{"compound": "Ag4OBrI", "space_group": "I4mm", "method": "r2SCAN", "E_f [eV/atom]": -0.3}
{"compound": "GaAlIn2Sb4", "space_group": "Cm", "method": "rSCAN", "remark": "doubtful: it includes the strain energy of another functional's geometry", "E_f [eV/atom]": -0.2}
{"compound": "ordered Hf0.5Zr0.5Au", "space_group": "Pmmm", "method": "LDA", "E_f [eV/atom]": -0.5}
{"compound": "AgLiSn2Br6", "space_group": "R3", "method": "PBEsol", "E_f [eV/atom]": -0.9}
{"compound": "YInI4", "space_group": "C2/m", "method": "TPSS", "remark": "doubtful: it includes the strain energy of another functional's geometry", "E_f [eV/atom]": -1.2}
{"compound": "W3MoRu2", "space_group": "Cmmm", "method": "BEEF-vdW", "E_f [eV/atom]": 0.2}
{"compound": "AgCuIn2Se4", "space_group": "I-42m", "method": "PBEsol+D3", "remark": "doubtful: it includes the strain energy of another functional's geometry", "E_f [eV/atom]": -0.4}
{"compound": "ordered MgSb1.5As0.5", "space_group": "C2", "method": "HSE06", "E_f [eV/atom]": -0.3}
{"compound": "ZnHfN2", "space_group": "I4_1/amd", "method": "SCAN+rVV10", "E_f [eV/atom]": -1.2}
{"compound": "Ca2ScNbO6", "space_group": "R-3", "method": "SevenNet-l3i5 (machine-learned potential)", "E_f [eV/atom]": -3.1}
{"compound": "RbCdIrI4Cl2", "space_group": "C2", "method": "r2SCAN+D3(BJ)-ATM+SOC", "E_f [eV/atom]": -1.0}
{"compound": "MgPdAgIn", "space_group": "F-43m", "method": "AM05", "E_f [eV/atom]": -0.4}
{"compound": "SrCaSSe", "space_group": "R3m", "method": "TM", "E_f [eV/atom]": -2.2}
{"compound": "Cd3ZnSeTe3", "space_group": "R3m", "method": "LDA", "remark": "doubtful: it includes the strain energy of another functional's geometry", "E_f [eV/atom]": -0.4}
{"compound": "Al3BN2P2", "space_group": "P-4m2", "method": "AM05", "E_f [eV/atom]": -0.7}
{"compound": "Y4GaPS2", "space_group": "P2/m", "method": "LDA", "E_f [eV/atom]": -1.8}
{"compound": "Ag5Pd", "space_group": "R32", "method": "SevenNet-l3i5 (machine-learned potential)", "E_f [eV/atom]": 0.0}
{"compound": "Ti2Nb4NiRu5", "space_group": "I4/mmm", "method": "PET-OMat-S (machine-learned potential)", "E_f [eV/atom]": -0.3}
{"compound": "Be2SnGeBi2As2", "space_group": "C2", "method": "PBEsol", "E_f [eV/atom]": 0.1}
{"compound": "K2Rb2SeSO6", "space_group": "P3m1", "method": "r2SCAN+D3(BJ)", "E_f [eV/atom]": -1.8}
{"compound": "Mg2Zn2SnSiO8", "space_group": "C2/m", "method": "r2SCAN+rVV10", "E_f [eV/atom]": -2.4}
{"compound": "NaBiZr2O6", "space_group": "R3", "method": "r2SCAN", "remark": "doubtful: two programs disagree under PBEsol", "E_f [eV/atom]": -2.8}
{"compound": "TiCu2", "space_group": "Cmcm", "method": "rev-vdW-DF2", "remark": "doubtful: it includes the strain energy of another functional's geometry", "E_f [eV/atom]": -0.1}
{"compound": "CaB2C2", "space_group": "Pnnm", "method": "PBEsol", "E_f [eV/atom]": -0.2}